| formula | symmetry | system | method | remark | formation energy [eV] |
|---|---|---|---|---|---|
| trigonal Al2 Ga2 P3 Sb1 | P3m1 | Al_Sb^{0}, 32-atom supercell, referenced to the pure elements | DFT (LDA) | doubtful: it includes the strain energy of another functional's geometry | 0.93 |